1. TiCu (Amm2): r2SCAN meta-GGA unit-cell edge length a 4.423 Å, length of lattice vector b 2.748 Å, lattice constant c 14.13 Å, ρ_calc 6.461 g cm⁻³, mean NN distance 2.614 Å, shortest bond length from Cu to its first coordination sphere 2.521 Å [experimental value: TiCu (amorphous): density = 6.25 g/cm³]